DFT results

Within a collision-limit estimate on r²SCAN-D4//PBE0-D3(BJ), the gas-phase reaction Sc(vinyl)Cl2 → ScCl2 + vinyl (remark: not checked against measurements) is found to have an upper limit of log10 k∞ (k∞ in s⁻¹) at 200 °C of -17.4, an upper limit of log10 k∞ (k∞ in s⁻¹) at 300 °C of -11.1 and an upper limit of log10 k∞ (k∞ in s⁻¹) at 400 °C of -6.7. Within HSE06 on r²SCAN geometries, an O atom (bonded to 1 In, 1 Ga and 1 Zn; 3.66 Å from the defect) at interstitial H (charge -1; as a hydroxyl; nearest metals Ga at 2.3 Å, In at 2.6 Å, Zn at 3.0 Å, Ga at 3.1 Å and In at 3.1 Å) in amorphous InGaZnO4 of low density (4.75 g/cm³) (remark: such values missed their lab check; a learned potential made the glass; metals trap two of the electrons, and in HSE06 such forms are almost never as stable as charge +1) is found to have a ¹⁷O QCC (C_Q) of 5.17 MHz. Within ωB97M-V//r²SCAN+rVV10 with a CCSD(T) cluster correction, the etch step (*O)3SiF + H2O(g) → (*O)2SiF(OH) + *OH (H2O breaking the Si-O back bond) on OH-covered amorphous SiO2 (4.1 nm⁻²) (one Si at the site coordinated before the step to F at 1.58 Å and O at 1.60, 1.61 and 1.64 Å, 1.45 nm² simulation cell) (remark: r2SCAN+rVV10 missed its lab check on barriers; a higher saddle may lie on the way; one patch of a glass that a learned potential made; one site of one small amorphous model; the reference surface relaxed to a lower form; the surface is metastable, as it has a lower form) is found to have an intrinsic activation energy (relative to the adsorbed reactant) of 1.48 eV, a transition state energy with respect to the separated reactants of 0.87 eV and a backward reaction barrier of 2.13 eV. Within optB86b-vdW, a stack of two identically oriented WSe2 monolayers gliding from the AbA BcB to the AbA CaC arrangement (compressive normal stress of 8 GPa across the layers, letters run bottom to top, capital letters denote anions) (remark: not checked against measurements; sensitive to the choice of valence shells) is found to have an interlayer sliding barrier of 64.83 meV per unit cell, an E_barrier/A for interlayer sliding of 6.888 meV/Å² and a peak interlayer shear stress τ_max of 1811 MPa. An O atom (bonded to 1 In and 3 Zn; 3.64 Å from the defect) at interstitial H (charge +1; as a hydroxyl; nearest metals Zn at 2.3 Å, Ga at 2.4 Å, Ga at 2.7 Å, Zn at 2.8 Å and Zn at 3.2 Å) in amorphous InGaZnO_x (In/Ga/Zn molar ratio 1/1/4) was studied in r2SCAN meta-GGA (remark: not checked against measurements; a learned potential made the glass; includes a lasting rearrangement of the glass; without the cell's charged background, about 0.2 eV higher per unit of positive charge; with the core hole its sign may differ), where its O 1s XPS binding energy shift (initial-state approximation) referenced to the mean of all O sites in the defect-free film equals -0.12 eV and its defect-induced initial-state shift in the O 1s binding energy of the same atom equals 0.04 eV. The etch step *WO + *Cl → WOCl(g) (the W is an adatom, and takes Cl from the terrace) on W(110) with 3.5×10¹⁴ Cl/cm² on its terrace (1.13 nm^2 surface supercell) was studied in r²SCAN+rVV10, where its ΔE_ZPE for the activation barrier equals -0.01 eV. Within r²SCAN+rVV10, bare NiAl(110) following chlorine adsorption, 1.1 × 10¹⁴ cm⁻² Cl added (0.92 nm^2 surface supercell) is found to have a broken back-bond count per simulation cell of 0.0. Within transition-state theory on optB88-vdW//r²SCAN+rVV10, MoO2Cl2 adsorbed on a full inhibitor layer of acetylacetone (enol) (bound by Hacac + OH* → C5H7O2* + H2O; 3.3 per nm²) on amorphous HfO2 with 6.7×10¹⁴ OH/cm² (surface cell area 1.19 nm², p = 10 Pa) (remark: not checked against measurements; one patch of a glass that a learned potential made; with estimated vibrations) is found to have a log10 of the fractional coverage of physisorbed or chemisorbed intact molecules in equilibrium with the gas at 400 °C, not counting reactions of -7.6. Within r2SCAN meta-GGA, Nb solute atom at the [0001]-tilt Σ7 (21-30) symmetric GB in hexagonal close-packed Ru (one solute per 0.61 nm² of GB, occupying the Ru site that is most compressed) (remark: this method missed its lab check) is found to have a solute segregation energy, referenced to a substitutional site in bulk Ru (negative values favour segregation) of -0.23 eV. a pair of neutral Xe and Ba atoms in vacuum (sign convention: + for a positive Ba end, state: lowest found) was studied in scalar-relativistic r²SCAN, where its dipole moment function μ(R) at R = 0.8 Å equals 0.24 D, its dipole moment function μ(R) at R = 0.9 Å equals 0.50 D, its dipole moment function μ(R) at R = 1 Å equals 0.82 D, its dipole moment function μ(R) at R = 1.1 Å equals 1.34 D, its dipole moment function μ(R) at R = 1.2 Å equals 1.42 D and its dipole moment function μ(R) at R = 1.3 Å equals 1.24 D. Cu_i at the core of the undissociated screw dislocation in Si (elemental silicon) (space group No. 227) (Burgers vector 1/2⟨110⟩, line along ⟨110⟩, core structure: glide set, reconstructed with a double period, one defect per 15.4 Å of line) was studied in r2SCAN meta-GGA, where its shortest bond length of Cu at the dislocation core in the +1 charge state equals 2.4 Å, its q_Löwdin(Cu) at the dislocation core, defect charge q = +1 equals 0.78 e, its separation between the most favourable binding site and the centre of the dislocation core in charge state +1 equals 1.0 Å and its ΔV/V (Voronoi) of its most favorable site in the clean core (q = +1) equals 4.7 %. Within transition-state theory on r²SCAN+rVV10, the reaction SiH3CH3(g) → SiH2CH3* + H* (dissociative adsorption) at the two atoms of one dimer (bare Ge and bare Ge) on clean Ge(001) 2×1 (periodic surface cell, 2.56 nm²) (remark: this method missed its lab check on barriers) is found to have a log10 of the number of barrier crossings per second per free site from the gas at 1 Torr, 300 °C of 0.8, a log10 of the number of barrier crossings per second per free site from the gas at 1 Torr, 400 °C of 1.0, a log10 of the number of barrier crossings per second per free site from the gas at 1 Torr, 500 °C of 1.2, a log10(k/s⁻¹) from the adsorbed state at 300 °C of 7.3, a log10(k/s⁻¹) from the adsorbed state at 400 °C of 8.0 and a log10(k/s⁻¹) from the adsorbed state at 500 °C of 8.6.